{"compound": "CoGaTeO6", "space_group": "P4_2nm", "method": "r²SCAN+U", "square root of the per-axis mean-square displacement (MSD) of Co at 0 K [Å]": 0.032, "square root of the per-axis mean-square displacement (MSD) of Ga at 0 K [Å]": 0.034, "square root of the per-axis mean-square displacement (MSD) of Te at 0 K [Å]": 0.026, "square root of the per-axis mean-square displacement (MSD) of O at 0 K [Å]": 0.051}
{"compound": "Ba2ZnTeO6", "space_group": "Fm-3m", "system": "at a temperature of 600 K", "method": "r2SCAN", "lattice thermal conductivity (kL) [W/(m·K)]": 2.3, "lattice contribution to thermal conductivity in the isotopically pure limit [W/(m·K)]": 2.3, "lattice thermal conductivity of a polycrystal with 100 nm grains [W/(m·K)]": 2.0, "lattice thermal diffusivity (D_lat) [mm²/s]": 0.79, "volumetric heat capacity at constant volume [MJ/(m³ K)]": 2.90, "heat-capacity-weighted phonon–phonon linewidth in per cent of frequency": 5.3}